DFT results

When the W-terminated WC-type WC(0001) / bcc Mo(110) junction (listed from the bottom up, matched at 14:15 surface cells, strained by up to 1.1%, close-packed rows parallel) is calculated with PBEsol + SOC + Landauer transport (remark: the same calculation in r2SCAN missed its lab check on sharp joins of pure metals; an idealized interface), the specific resistance (resistance × area) is 5.47 fΩ m², the mean probability of reflection for electrons arriving from the underlying WC is 43.4 %, the mean electron reflection probability for incidence from the upper Mo is 89.8 % and the area-normalized Landauer conductance is 0.1218 ×10¹⁵ S/m².
We ran r²SCAN + Landauer transport on the Mo-rich antiphase boundary on (0 0 1) with displacement vector 1/3[0 0 -1] in C11b MoSi2 (remark: this method missed its lab check on pure metals' clean boundaries; sensitive to the cell, as the crystal has few channels) and found that its specific resistance (resistance × area) is 16.4 fΩ m², its mean electron reflectivity is 66.3 % and its area-normalized Landauer conductance is 0.04030 ×10¹⁵ S/m².
When the C54 TiSi2(001) homojunction with 11.9 C at./nm² at the interface (bottom → top, 0° between close-packed rows, axes a < b < c) is calculated with PBEsol + Landauer transport (remark: the same calculation in r2SCAN missed its lab check on sharp joins of pure metals; an idealized interface; a lower structure may exist), the specific resistance (resistance × area) is 2.48 fΩ m², the mean electron reflectivity is 57.2 % and the area-normalized Landauer conductance is 0.2302 ×10¹⁵ S/m².
When the N-terminated rock-salt TaN(111) / MnP-type NiSi(010) junction (listed from the bottom up, matched at 10:3 surface cells, strained by up to 1.7%, each crystal's close-packed rows turned from the last one's by 7°) is calculated with r²SCAN + Landauer transport (remark: this method missed its lab check on sharp joins of pure metals; an idealized interface; may not be converged), the specific resistance (resistance × area) is 3.30 fΩ m², the mean probability of reflection for electrons arriving from the underlying TaN is 86.8 %, the mean interface reflection probability for electrons from the upper NiSi is 59.5 % and the area-normalized Landauer conductance is 0.2219 ×10¹⁵ S/m².
We ran LDA + Landauer transport on the D022 Al3Nb(112) / 7.3 O atoms per nm² / D022 Al3Nb(112) junction (bottom layer named first, in-plane close-packed rows parallel, upper lead aligned with lower lead) (remark: the same calculation in r2SCAN missed its lab check on sharp joins of pure metals; an idealized interface; sensitive to the cell, as the crystal has few channels; its magnetic state is unsure) and found that its specific resistance (resistance × area) is 11.1 fΩ m², its mean electron reflectivity is 54.7 % and its area-normalized Landauer conductance is 0.04909 ×10¹⁵ S/m².
When the Σ37 (610)[001] symmetric tilt grain boundary in CsCl-type IrAl is calculated with r²SCAN + Landauer transport (remark: this method missed its lab check on pure metals' clean boundaries; may not be converged), the specific resistance (resistance × area) is 4.92 fΩ m², the mean electron reflectivity is 61.3 % and the area-normalized Landauer conductance is 0.1246 ×10¹⁵ S/m².
When the (21-32) TB in hcp-Hf is calculated with PBEsol + SOC + Landauer transport (remark: the same calculation in r2SCAN missed its lab check; the boundary changed form in its last relaxation), the specific resistance (resistance × area) is 2.34 fΩ m², the mean electron reflectivity is 54.7 % and the area-normalized Landauer conductance is 0.2336 ×10¹⁵ S/m².
We ran LAK + Landauer transport on the Σ89 (850)[001] symmetric tilt grain boundary in fcc Cu (remark: the same calculation in r2SCAN missed its lab check) and found that its specific resistance (resistance × area) is 0.132 fΩ m², its mean electron reflectivity is 13.3 % and its area-normalized Landauer conductance is 1.009 ×10¹⁵ S/m².
We ran r²SCAN + Landauer transport on the fcc Ir(111) / C54 TiSi2(001) junction (listed from the bottom up, matched at 3:1 surface cells, strained by up to 0.7%, close-packed rows parallel, with a the shortest axis and c the longest) (remark: this method missed its lab check on sharp joins of pure metals; an idealized interface) and found that its specific resistance (resistance × area) is 1.47 fΩ m², its mean electron reflectivity seen from the lower Ir is 80.0 %, its mean interface reflection probability for electrons from the upper TiSi2 is 31.7 % and its area-normalized Landauer conductance is 0.3794 ×10¹⁵ S/m².
When the Σ3 (441)//(225) asymmetric tilt boundary about [1-10] in body-centered cubic molybdenum is calculated with PBEsol + Landauer transport (remark: the same calculation in r2SCAN missed its lab check), the specific resistance (resistance × area) is 0.857 fΩ m², the 1 − T̄ for electrons incident from the (441) grain (T̄ = mean transmission probability) is 50.7 %, the 1 − T̄ for electrons incident from the (225) grain (T̄ = mean transmission probability) is 52.1 % and the area-normalized Landauer conductance is 0.5994 ×10¹⁵ S/m².
When the fcc Ir(111)/S/fcc Ir(111) junction with 6.9 S atoms per nm² (bottom-up stacking order, aligned close-packed rows, the two electrodes twinned with respect to each other) is calculated with r²SCAN + Landauer transport (remark: this method missed its lab check on sharp joins of pure metals; an idealized interface), the specific resistance (resistance × area) is 0.677 fΩ m², the mean electron reflectivity is 56.2 % and the area-normalized Landauer conductance is 0.8298 ×10¹⁵ S/m².
We ran PBEsol + Landauer transport on the hcp-Ru(0001)/rocksalt-TiN(001) (6 atomic layers)/hcp-Ru(0001) junction (bottom-up layer order, 16:11:16 surface meshes in the common cell, largest strain 2.1%, in-plane misorientation of close-packed rows 4° between layers 1 and 2 and 4° between layers 2 and 3) (remark: the same calculation in r2SCAN missed its lab check on sharp joins of pure metals; an idealized interface; a lower structure may exist) and found that its specific resistance (resistance × area) is 1.91 fΩ m², its mean electron reflectivity is 76.2 % and its area-normalized Landauer conductance is 0.3995 ×10¹⁵ S/m².
When the (30-34) twin interface in WC-type MoP is calculated with r²SCAN + Landauer transport (remark: this method missed its lab check on pure metals' clean boundaries), the specific resistance (resistance × area) is 2.30 fΩ m², the mean electron reflectivity is 61.9 % and the area-normalized Landauer conductance is 0.2684 ×10¹⁵ S/m².
When an hcp Os bicrystal boundary of symmetric tilt type, GB plane (30-32), tilt axis [1-210] is calculated with LAK + Landauer transport (remark: the same calculation in r2SCAN missed its lab check), the specific resistance (resistance × area) is 1.09 fΩ m², the mean electron reflectivity is 57.1 % and the area-normalized Landauer conductance is 0.5219 ×10¹⁵ S/m².
When the fcc Ir(111) / one sheet of 2H-MoS2 / fcc Ir(111) junction (listed from the bottom up, matched at 4:3:4 surface cells, strained by up to 0.7%, each crystal's close-packed rows turned from the last one's by 30° then 30°, the two leads aligned, taking the sheet's zigzag rows) is calculated with PBEsol + Landauer transport (remark: the same calculation in r2SCAN missed its lab check on sharp joins of pure metals; an idealized interface), the specific resistance (resistance × area) is 1.80 fΩ m², the mean electron reflectivity is 77.2 % and the area-normalized Landauer conductance is 0.4296 ×10¹⁵ S/m².
When the Σ61 (954)[-111] symmetric tilt grain boundary in bcc Ta is calculated with PBEsol + SOC + Landauer transport (remark: the same calculation in r2SCAN missed its lab check; may depend on the cell's size), the specific resistance (resistance × area) is 0.514 fΩ m², the mean electron reflectivity is 47.5 % and the area-normalized Landauer conductance is 0.9252 ×10¹⁵ S/m².